fluorinated monoclinic HfO2(-111), with 18.3 F per nm², surface Hf atom (bonded to 4 F and 4 O; 2.2 Å below the adsorbate-free surface's top heavy atom) beside intact adsorbed RuO4, coverage 0.76 per nm²
functional: r²SCAN+rVV10
remark: the surface is metastable, as it has a lower form; a bond of the surface opens
shortest bond length Hf-F: 1.92 Å
longest bond length Hf-F: 2.22 Å
shortest bond length Hf-O: 2.09 Å
longest bond length Hf-O: 2.40 Å

O vacancy near the interface of HfO2/SiO2 on Si(001) (model 2), 0.8 Å into the amorphous SiO2 from interface 1, the upper (001) face of Si against SiO2, total charge 0, reaction: Si-Si + H2O → Si-OH + H-Si
functional: r²SCAN + transition-state theory with a kT/h prefactor
remark: one path at one site in one model; not checked against measurements
log10 of the zero-point-corrected forward rate per second (at 125 °C): 0.0
log10 of the zero-point-corrected forward rate per second (at 400 °C): 5.5
log10 of the zero-point-corrected reverse rate per second (at 125 °C): -23.0
log10 of the zero-point-corrected reverse rate per second (at 400 °C): -8.1

SiH(NMe2)3 adsorbed on Si(111), with one CH3 on each top Si atom, molecular adsorption, coverage 0.87 nm⁻²
functional: r²SCAN+rVV10
shortest nonbonded distance from adsorbate H to surface H: 2.24 Å

CCHCHC* → CHCHC* + C* on Al-terminated θ-CuAl2(001)
functional: RPBE//rev-vdW-DF2
activation barrier from the adsorbed reactant: 1.18 eV

pristine amorphous Al2O3, MoF6 adsorbed, simulation cell cross-section 1.11 nm²
functional: transition-state theory on ωB97M-V//r²SCAN+rVV10
remark: not checked against measurements; one patch of a glass that a learned potential made; the adsorbed molecule has a nearly broken bond
Arrhenius activation energy of molecular desorption (250 °C): 2.41 eV
log10 of the rate constant of molecular desorption in s⁻¹ (150 °C): -10.8
log10 of the rate constant of molecular desorption in s⁻¹ (250 °C): -5.3
log10 of the rate constant of molecular desorption in s⁻¹ (350 °C): -1.5
log10 of the rate constant of molecular desorption in s⁻¹ (450 °C): 1.1

amorphous SiO2 with 4.1 OH per 100 Å² of surface, tetrakis(dimethylamido)hafnium adsorbed on a full inhibitor layer of CF3COOH (bound by CF3COOH + OH* → C2O2F3* + H2O; 3.4 per nm²), simulation cell cross-section 1.45 nm²
functional: r²SCAN+rVV10
remark: not checked against measurements; one patch of a glass that a learned potential made; the slab has a lower form
molecular adsorption energy (negative if bound): -0.67 eV

CH3CHOH adsorbed on the Mo(110) surface precovered with 10.7 × 10^14 F atoms/cm², cell cross-section 1.12 nm^2
functional: rev-vdW-DF2
remark: this method missed its lab check on clean surfaces; the layer rearranges into a higher form than its reference, and a lower one may exist; the layer has a lower arrangement that the search missed
formation energy (against CH4(g), H2O(g) and H2(g)): 1.21 eV
change in adsorption energy from the clean surface (positive if weaker): 0.23 eV

Ta(NMe2)5 adsorbed on bare Ru(0001), coverage 0.99 per nm², intact
functional: rev-vdW-DF2
remark: at best metastable, as a reacted form is lower in r2SCAN+rVV10
shortest bond from adsorbate Ta to surface Ru: 2.77 Å